[BEEF-vdW on rescaled rev-vdW-DF2 geometries] Zr in place of one Sc atom 4.9 Å below the Al/Sc-terminated Al3Sc(111) surface (remark: the same calculation in rev-vdW-DF2 missed its lab check on pure metals): substitutional energy of Zr at the Sc site (μ_Zr and μ_Sc from the pure solids) = -0.21 eV
[r2SCAN+rVV10] lone Cu adatom on the Ni-alloyed W(110) surface, with Ni in 25% of top-layer sites (remark: the added element's arrangement is assumed): shortest adatom–Ni bond length at the global-minimum site = 2.33 Å, elevation above the unadsorbed surface's outermost atom at the energetically lowest site = 1.60 Å, Bader charge q in the most favorable site = -0.22 e, adatom local spin magnetic moment, magnitude, by Hirshfeld analysis at the energetically most favourable site = 0.00 μ_B
[r2SCAN + T-matrix and Boltzmann transport] alpha-Al2O3 [R-3c], Pt on Al's site, charge +1, no free-carrier scattering, 1e20 defects/cm³, averaged over directions (remark: this method missed its lab check on dopants that give free carriers; the defect's scattering is probably a little low): 300 K lattice thermal conductivity with phonon MFPs boundary-limited to 20 nm = 10.6 W/(m·K), 300 K lattice thermal conductivity with phonon MFPs boundary-limited to 100 nm = 15.5 W/(m·K), 300 K lattice thermal conductivity with phonon MFPs boundary-limited to 1000 nm = 21.3 W/(m·K)
[DD-PBE0 on HSE06 geometries] monoclinic zirconium(IV) oxide, (H_i + N_O) complex, charge -1, spin 1/2, on the O site with 3 Zr at a mean 2.09 Å, about C1 symmetry, nucleus: Zr with 7 O at 2.09 to 2.27 Å, 3.3 Å from the atom with the most spin (remark: hardly checked against measurements for such a metal; this charge is never the stable one; the orbital term is left out, and may be large; the isotropic part lacks core polarization): anisotropic component (A∥ − A_iso)/2 of the ⁹¹Zr hyperfine tensor = -6.59 MHz
[r²SCAN] InGaZnO4 [P2/m], Se on O's site, with its cations ordered, in its lowest form at each charge (remark: not checked against measurements): minimum principal component of the elastic dipole tensor for q = 0 (positive = expansive) = 15.5 eV, middle principal value of the elastic dipole tensor P_ij at q = 0 (positive = expands the crystal) = 16.3 eV, largest eigenvalue of the defect force-dipole tensor at charge 0 (positive when the defect expands the lattice) = 24.5 eV
[PBEsol] GaN:Nd (4.17 cat%), layered hexagonal structure with the layers fixed flat, no applied stress, one SQS realization with cell contents Ga46Nd2N48 (remark: not checked against measurements): a-axis lattice constant = 3.344 Å, c = 4.742 Å
[binary-encounter-Bethe (BEB) theory on Hartree-Fock orbitals with an ωB97M-V threshold] gaseous ZnH(tBu), name: (tert-butyl)hydridozinc (remark: not checked against measurements): total electron ionization cross section at 10 eV = 0.259 Å², total electron ionization cross section at 12 eV = 0.645 Å², total electron ionization cross section at 15 eV = 1.98 Å², total electron ionization cross section at 20 eV = 5.05 Å², total electron ionization cross section at 30 eV = 9.55 Å², total electron ionization cross section at 50 eV = 13.3 Å²
[HSE06-D3(BJ)//r2SCAN+rVV10] stepped Si(001)-(2×1) (rebonded SB steps, otherwise clean), reaction CH3* + H* → CH4(g) (recombinative desorption) at the two atoms of the upper terrace's last dimer (Si-CH3 and Ge-H), 4.73 nm² slab cell (remark: r2SCAN+rVV10 missed its lab check on barriers; a structure isn't fully relaxed; its electronic state is in doubt; the steps were kept buckled, though a level form with spins is lower in some methods): activation energy = 2.53 eV, reverse activation energy from the adsorbed products = 1.17 eV
[r2SCAN with semicore states] amorphous In-Ga-Zn-O (In:Ga:Zn = 2:1:1), In atom (bonded to 5 O at 2.07 to 2.31 Å), defect-free quenched configuration #4 (remark: such values missed their lab check, which had only other elements; a learned potential made the glass): ¹¹⁵In quadrupolar coupling constant C_Q = -255 MHz
[PBEsol on r2SCAN geometries] tungsten monocarbide [P-6m2, #187], Na diffusion via vacancies, substitutional on the W site, paired with a W vacancy, chemical potentials limited by the elemental phases or spontaneous vacancy formation, competing compounds neglected (remark: the same calculation in r2SCAN missed its lab check; may not be converged with the cell's size; diffusion in real samples may be far faster): E_a for diffusion, equilibrium c_v, W-rich = 9.47 eV, E_a for diffusion, equilibrium c_v, C-rich = 8.98 eV
[RPBE//rev-vdW-DF2] the reaction CH3CH2CH2* → CH3CHCH2* + H* on Si-terminated MnP-type RhSi(011) (axes b < a < c): forward activation barrier from the adsorbed reactant = 1.33 eV
[PBE0-D3(BJ)] the gas-phase reaction TiH(OMe)3 → Ti(OMe)2 + MeOH: absolute value of the TS imaginary frequency = 1183 cm^-1, transition-state Ti-H bond length (bond being broken) = 1.872 Å, transition-state Ti-O bond length (bond being broken) = 1.953 Å, d_TS(O-H), forming bond = 1.185 Å
[r²SCAN] 4H-carborundum, (V_C + As_Si) complex, hk configuration, Si(h) and C(k) sites, total magnetic moment 1 μ_B for q = 0 and 0 μ_B for q = -1 (remark: such values missed their lab check): full width at half maximum of the emission band at 0 K for hole capture at charge -1 = 0.34 eV
[LAK on r2SCAN geometries] heavily gallium-doped SiGe (F-43m, 1.5×10²¹ dopant atoms/cm³ on 6.25% of the germanium sites), ordered alloy, periodically repeated neutral dopants, lattice constants fixed at the undoped r2SCAN values, no SOC (remark: not checked against measurements): free-hole density normalized to the dopant density (p/N_dop) = 1
[r2SCAN+rVV10] Si(100)-(2×1):H with one H per dimer atom, reaction Si-H* + MoO2Cl2 → Si-MoO2Cl* + HCl (with one of its O inserted into a bond of the surface), lateral cell area: 1.18 nm² (remark: a structure isn't fully relaxed; other bonds change too): Mo-Si distance of the bond formed in the reaction, in the product geometry = 2.46 Å
[PBEsol] SnS-type monolayer of GeSe at the transition state of uniform polarization reversal, doped by two symmetric gates, carriers at 300 K, atoms held fixed (remark: not checked against measurements): electronic free energy relative to its polar form with 10×10¹³ holes per cm² = 23.94 meV per 4-atom cell, electronic free energy relative to its polar form with 3×10¹³ holes per cm² = 23.17 meV per 4-atom cell, electronic free energy relative to its polar form with 1×10¹³ holes per cm² = 22.59 meV per 4-atom cell, electronic free energy relative to its polar form with no carriers = 22.8 meV per 4-atom cell, electronic free energy relative to its polar form with 1×10¹³ electrons per cm² = 19.07 meV per 4-atom cell, electronic free energy relative to its polar form with 3×10¹³ electrons per cm² = 11.60 meV per 4-atom cell
[DD-r2SCAN] wurtzite gallium mononitride [P6_3mc, #186], Sb_N defect, total spin moment of 2 μB in the +2 charge state and 1 μB in the +1 charge state (remark: the spin is unsure): transition level ε(+2/+1) measured from the VBM = 0.75 eV, transition level ε(+2/+1) measured down from the CBM = 2.94 eV
[r²SCAN] amorphous In-Ga-Zn oxide (In:Ga:Zn = 2:1:3), O atom (bonded to 3 In and 1 Ga; 3.55 Å from the defect) at an O vacancy holding two H (charge +2; as one H on metal and a hydroxyl; the missing O was bonded to 1 In and 2 Zn; nearest metals Zn at 1.9 Å, In at 2.2 Å, Zn at 2.4 Å, In at 3.1 Å and Zn at 3.6 Å) (remark: such values missed their lab check; a learned potential made the glass): ¹⁷O QCC (C_Q) = -3.34 MHz, quadrupolar asymmetry parameter η_Q = 0.62
[PBEsol ΔSCF on r2SCAN geometries] beta-gallium sesquioxide, Sn_Ga defect, charge +1, on the Ga site with 6 O at 1.94 to 2.07 Å, atom: O with 2 Ga at 1.86 to 1.98 Å and 1 Sn at 2.03 Å, 2.0 Å from the defect (remark: such values missed their lab check): O 1s core-level shift relative to the same site in the perfect crystal = 0.69 eV, O 1s core-level shift with respect to the site-averaged pristine bulk value = 0.47 eV
[LC-ωPBE-D3(BJ)/SMD//B3LYP-D4] splitting of the silicon model compound Si(OH)2F-SiH3 at the Si-Si bond by HF in water, extra explicit waters: 3, etchant: 1 M, mechanism: associative (remark: this method missed its lab check): reactant-complex free energy at 25 °C, referenced to the free reactants = 17.5 kJ mol⁻¹, free energy of activation from the separated reactants to the first transition state at 25 °C (Si–F bond formation with 2 hydrogen transfers) = 36.0 kJ mol⁻¹, Gibbs energy of the addition intermediate at 25 °C measured from the isolated reactants = 27.2 kJ mol⁻¹, ΔG‡ of TS2 for Si–Si scission with 3 H transfers at 25 °C, measured from the separated reactants = 101.8 kJ mol⁻¹, Gibbs free energy of the product complex relative to the separated reactants at 25 °C = -100.4 kJ mol⁻¹
[ωB97X-D3(BJ)] gaseous HOCl⁻, doublet, in loosely held pieces, anion of: hypochlorous acid: q_Hirshfeld(O) = -0.29 e, q_Hirshfeld(H) = 0.08 e, q_Hirshfeld(Cl) = -0.79 e, Hirshfeld spin population ρ_spin(O) = 0.96, Hirshfeld spin population ρ_spin(H) = 0.04, Hirshfeld spin population ρ_spin(Cl) = 0.00
[harmonic transition-state theory on RPBE//rev-vdW-DF2] CH2N(ads) → HCN(ads) + H(ads) on the Rh(111) surface: lg(k_fwd/s⁻¹) at 200 °C = 5.4, lg(k_fwd/s⁻¹) at 300 °C = 6.8, lg(k_fwd/s⁻¹) at 400 °C = 7.8, log10 of the reverse rate constant in s⁻¹ at 300 °C, per site at unit coverages = 6.7
[optB88-vdW//rev-vdW-DF2] BCl3(ads) → BCl2(ads) + Cl(ads) on the Ru(0001) surface (remark: not checked against measurements): reaction energy E_rxn, non-interacting separate adsorbates = -0.93 eV
[r²SCAN] aluminium [Fm-3m, #225], H_i defect, ground-state configuration, H adjacent to 4 Al: H vibrational energy ħω (lowest of three modes, frozen host lattice) = 118 meV, second-lowest of the three local vibrational mode energies of H (host atoms fixed) = 118 meV, energy of the highest of the three local vibrational modes of H in a frozen host lattice = 118 meV
[PBEsol] Ca5Si3 [I4/mcm, #140], r2SCAN lattice parameters and atomic positions (remark: the structure isn't fully relaxed): resistivity–mean free path product for transport along a, constant-λ approximation = 91.8 ×10⁻¹⁶ Ω m², product of bulk resistivity and electron mean free path for current along c, with constant mean free path = 103 ×10⁻¹⁶ Ω m², resistivity scaling figure of merit ρλ (constant-λ approximation, from orientation-averaged σ) = 95.2 ×10⁻¹⁶ Ω m²
[r2SCAN+rVV10] β-Si3N4(0001) (NH2: 6.0 nm⁻², NH: 6.0 nm⁻²), band of the bend of NH bonded to two Si (the lower in wavenumber of 2 such; one mode per cell) at the reacting site before the step N-H* + SiMe3Cl → N-SiMe2Cl* + CH4, lateral cell size 1.5 nm² (remark: less sure, as it couples to atoms that were held): fraction of the band's vibrational character from the assigned motion = 80 %
[rev-vdW-DF2] monolayer ZrS2 on a polar monolayer of α-In2Se3-type Ga2Se3, 1×1 on 1×1 cells, the polar layer strained to fit, the polar layer's dipole towards ZrS2, which lies on its fourfold side (remark: not checked against measurements; rough, as the gap is nearly or fully closed): interlayer E_bind = 20.28 meV/Å^2, interlayer spacing d (between the facing atomic planes) = 2.990 Å
[RPBE//r2SCAN+rVV10] amorphous SiO2 with 4.1 OH per nm², reaction O-H* + SiH2(NEt2)2 → O-SiH2(NEt2)* + HNEt2 (first ligand exchange), 1.45 nm² cell (remark: not checked against measurements; one patch of a glass that a learned potential made): adsorption energy prior to reaction, negative for binding = 0.21 eV, energy of reaction between isolated reactants and isolated products = -0.63 eV, E_rxn at the most stable site found (separated products vs. separated reactants) = -0.69 eV
[HSE06] an O vacancy with added F near the interface of amorphous HfO2 on amorphous InGa3Zn2O8, 0.1 Å into the amorphous HfO2 from interface 2 (remark: one site in one model; not checked against measurements): E_bind of F (isolated-atom reference, positive = stable against loss of the atom), same charge +1 with and without the atom = 5.79 eV
[scalar-relativistic PBE0] isolated neutral N–Pd diatomic system, lowest-lying state found, central collision (b = 0), energy in the centre-of-mass frame (remark: not checked against measurements): minimum approach distance at an energy of 1 eV = 1.414 Å, minimum approach distance at an energy of 3 eV = 1.344 Å, minimum approach distance at an energy of 10 eV = 1.208 Å, minimum approach distance at an energy of 30 eV = 1.032 Å, minimum approach distance at an energy of 100 eV = 0.817 Å, minimum approach distance at an energy of 300 eV = 0.631 Å
[B2GP-PLYP-D3(BJ)//ωB97X-D3(BJ)] the gas-phase dissociation RuOF2 → RuF2 + O (remark: not checked against measurements): bond dissociation energy (BDE) at 0 K = 4.44 eV
[HSE06+rVV10 on r2SCAN+rVV10 geometries] one K atom on free-standing pristine monolayer InSe, where it lands, in a periodic sheet of 64 atoms (remark: the spin state depends on the k-mesh): highest occupied level relative to vacuum on the atom side = -3.36 eV, lowest unoccupied eigenvalue aligned to the electrostatic vacuum potential on the atom's side = -3.21 eV